PBEsol gives Na$_4$PtPdC$_4$ (P$\bar{3}$m1, #164) (remark: doubtful) a hole eff. mass (directional harmonic avg.) of 0.627 m_0. In the lab, Mn3GaN (cubic, Pm-3m) shows an ordered moment of 2.34 μB (for Mn, 4.2 K). PBEsol gives manganese gallium nitride (Pm$\bar{3}$m, #221) (spins alternating (111) planes) a density of electronic states g(E) within roughly 0.4 eV on either side of the Fermi level of 0.790 states/eV per atom, a largest local spin magnetic moment μ$_{spin}$ of 1.322 μ_B and a total energy relative to the ferromagnetically initialized calculation of -4.84 meV per Mn atom.